1. rhombohedral SrSn$_{2}$As$_{2}$ (R-3m), (11-20)-oriented surface, 4.2 Å thin film: r²SCAN mean distance to the nearest neighbour 2.704 Å, distance between the film's outermost nuclei 2.075 Å, shortest distance between two atoms 2.617 Å
2. orthorhombic Ag$_{2}$Nb$_{3}$Se$_{6}$Te (Amm2), (010)-oriented surface, 15.2 Å thin film: r²SCAN mean distance to the nearest neighbour 2.600 Å, distance between the film's outermost nuclei 13.88 Å, shortest distance between two atoms 2.447 Å
3. orthorhombic TaRu$_{6}$Ga$_{5}$ (Cmmm), (010)-oriented surface, 12.8 Å thin film: r²SCAN mean distance to the nearest neighbour 2.586 Å, distance between the film's outermost nuclei 10.76 Å, shortest distance between two atoms 2.560 Å
4. rhombohedral Pd$_{7}$Ag$_{6}$ (R-3m), (10-11)-oriented surface, 13.3 Å thin film: r²SCAN mean distance to the nearest neighbour 2.685 Å, distance between the film's outermost nuclei 12.62 Å, shortest distance between two atoms 2.583 Å
5. tetragonal WRhPt (I4mm), (100)-oriented surface, 5.5 Å thin film: r²SCAN mean distance to the nearest neighbour 2.575 Å, distance between the film's outermost nuclei 3.914 Å, shortest distance between two atoms 2.521 Å
6. tetragonal ordered W$_{0.5}$Mo$_{0.5}$Pt$_{2}$ (P4/mmm), (110)-oriented surface, 5.8 Å thin film: r²SCAN mean distance to the nearest neighbour 2.675 Å, distance between the film's outermost nuclei 3.983 Å, shortest distance between two atoms 2.648 Å
7. orthorhombic ScZr$_{2}$In$_{3}$ (Cmmm), (100)-oriented surface, 4.4 Å thin film: r²SCAN mean distance to the nearest neighbour 3.064 Å, distance between the film's outermost nuclei 2.461 Å, shortest distance between two atoms 2.986 Å
8. tetragonal PdS (P4$_{2}$/mmc), (101)-oriented surface, 15.1 Å thin film: r²SCAN mean distance to the nearest neighbour 2.301 Å, distance between the film's outermost nuclei 13.48 Å, shortest distance between two atoms 2.240 Å
9. Ba$_{2}$SrS$_{3}$, thin (100)-oriented layer, slab thickness ca. 11 Å, Miller indices {110} in the underlying cubic lattice, Pb substitution at the outermost Ba positions: PBEsol mean distance to the nearest neighbour 2.923 Å, height between the outermost atoms 8.627 Å, distance from a replaced site to the nearest atom of the rest of the film 2.793 Å
10. IrCoAl$_{2}$, thin (110)-oriented layer, thickness of about 10 Å, with substitution of the outermost Al by Cu: PBEsol mean distance to the nearest neighbour 2.458 Å, height between the outermost atoms 8.438 Å, distance from a replaced site to the nearest atom of the rest of the film 2.458 Å
11. WC-type HfS, (11-20)-oriented surface, 6.7 Å thin film: r²SCAN mean distance to the nearest neighbour 2.525 Å, distance between the film's outermost nuclei 5.417 Å, shortest distance between two atoms 2.494 Å
12. cubic CeO (Fm-3m), (001)-oriented surface, 7.4 Å thin film: r²SCAN mean distance to the nearest neighbour 2.436 Å, distance between the film's outermost nuclei 5.106 Å, shortest distance between two atoms 2.385 Å